Simulation summary

lone Re ad-atom on Ir(100) / r2SCAN+rVV10 / distance to the closest Ir atom at the transition state for the easiest surface hop 2.29 Å / transition-state height above the clean surface's topmost atom, for the lowest-barrier hop 1.79 Å / q_Bader at the saddle point of the easiest hop 0.45 e / magnitude of the Hirshfeld atomic spin population N↑ − N↓ of the adatom at the easiest hop's saddle point 1.74 μB